According to transition-state theory on ωB97M-V//r2SCAN+rVV10, the reaction O-H* + Mn(iPr-amd)2 → O-Mn(iPr-amd)* + HiPr-amd (first ligand exchange; iPr-amd = N,N'-diisopropylacetamidinato) on α-cristobalite SiO2(101) with 4.9 single silanols per nm² (1.63 nm² cell) (remark: r2SCAN+rVV10 missed its lab check on barriers; a lower path may exist; a second program differs on some of this step's energies; the products lie above the transition state) has a log10 k (s⁻¹) for barrier crossing from the adsorbed state, 100 °C of 11.4, a log10 k (s⁻¹) for barrier crossing from the adsorbed state, 200 °C of 11.7, a log10 k (s⁻¹) for barrier crossing from the adsorbed state, 300 °C of 11.9 and a log10 k (s⁻¹) for barrier crossing from the adsorbed state, 400 °C of 12.1.